HISS run on Ni₅AlSe₂ (#139), ultrathin sheet, N = 3 layers finished: density of states within about 0.2 eV of the Fermi level = 0.275 states/eV per atom